According to rev-vdW-DF2, C2H5 adsorbed on Rh(111) precovered with 5.0 I per nm² (1.01 nm² cell) has a shortest interfacial C–Rh bond, adsorbate C to surface Rh of 2.12 angstrom, a longest carbon-hydrogen bond length in the adsorbate of 1.11 angstrom and an intra-adsorbate C–C bond length of 1.51 angstrom.